## LiAlWMo2O8 (Cmc21)
r²SCAN with the gap of HSE06, with independent particles results
film k at 633 nm: 0.00
n (film, λ = 633 nm): 2.71

## HgTaO3 (P41212)
PBEsol results
mass density: 9.59 g/cc
energy above the convex hull of competing phases: -11 meV per atom

## In3TlCd7KRb2Sb13 (No. 8)
HSE06 results
computed Eg^dir: 0.86 eV

## OsGeSi (No. 99)
PBEsol results
mass density: 10.50 g/cc
energy above the convex hull of competing phases: 203 meV per atom
DOS at EF: 0.183 per eV per atom

## Na2LaAgB2O6 (No. 14)
HSE06 results
computed Eg^dir: 4.00 eV
mass density: 4.38 g/cc
energy above the convex hull of competing phases: 16 meV per atom

## CdNa4P2 (No. 9), start: r²SCAN, carriers: electrons
G0W0@r²SCAN results
minimum eigenvalue of the G0W0 electron effective mass tensor: 0.13 m_e
electron effective mass m* from one-shot GW along the axis of largest mass: 0.14 m_e
assured DOS mass md* for electrons from G₀W₀: 0.13 m_e
Nv*K* (electrons, G_0W_0): 0.9
assured n-type complexity factor calculated with G0W0: 0.9

## Pt4Li3Ge (No. 65), spin-orbit: if heavy
the Boltzmann equation for a metal (r²SCAN, scaled by Ziman's formula, with PBEsol's spin-orbit correction) results
electrical resistivity due to phonon scattering at 77 K in the Ziman approximation, using r2SCAN with any correction for spin-orbit interaction: 1.03 μΩ cm

## Ge4WO11 (P-1), temperature: 300
r2SCAN results
lattice thermal conductivity along the most conductive direction at 300 K (BTE, r2SCAN): 17.27 W m-1 K-1
direction-averaged phonon thermal conductivity of the isotopically pure crystal at 300 K from the Boltzmann transport equation with r2SCAN: 14.12 W m-1 K-1
four-phonon scattering fraction for heat-carrying modes at 300 K from the Boltzmann transport equation with r2SCAN: 2.1 %
MFP below which phonons contribute 50% of κ_lat at 300 K (r²SCAN, BTE): 79.8 nm
lattice thermal conductivity along the a axis at 300 K from the Boltzmann transport equation with r2SCAN: 10.09 W m-1 K-1
lattice thermal cond. κ_latt ∥ b (T = 300 K, r2SCAN, Boltzmann eq.): 15.04 W m-1 K-1

## Ti3Sn (Cmcm), (010) surface
r2SCAN results
electron work function: 4.39 eV

## Zr3Mg (No. 221)
r2SCAN results
E_form: 0.04 eV atom⁻¹

## NaBiSe2 (I41/amd), (100) surface
r²SCAN+rVV10 results
valence band maximum below the vacuum level: 4.96 eV

## MnNiMgF6 (No. 31), temperature: 300
r²SCAN+U results
remark: without scattering by spins
largest eigenvalue of κ_lat (r2SCAN+U, phonon BTE, T = 300 K): 11.28 W m-1 K-1
directionally averaged isotopically pure lattice thermal conductivity κ_lat at 300 K from the Boltzmann transport equation with r²SCAN+U: 7.41 W m-1 K-1
a-axis lattice thermal conductivity κ_lat at 300 K (r2SCAN+U, phonon BTE): 11.28 W m-1 K-1
r2SCAN+U phonon thermal conductivity in the b direction at 300 K from the Boltzmann transport equation: 6.05 W m-1 K-1
phonon thermal conductivity in the c direction at 300 K from the BTE with r2SCAN+U force constants: 4.81 W m-1 K-1

## AlSiAsO5 (No. 12)
r2SCAN results
E_form: -2.50 eV atom⁻¹

## NaNO (No. 12), gap: G0W0
the Bethe-Salpeter equation (on r²SCAN's bands) results
lowest singlet exciton binding energy from the Bethe–Salpeter equation: 2.128 eV
energy of the first bright exciton relative to the lowest singlet exciton: 700 meV
E(first non-dark singlet) − E(S1): 700 meV
ΔEST: 1319.7 meV

## (0001) Ni3Ge surface (No. 194), spin polarization neglected
r2SCAN results
surface formation energy: 1.71 J/m^2

## Au2MgY (No. 225)
r²SCAN, with independent particles results
film k at 193 nm: 1.62
n (film, λ = 193 nm): 1.52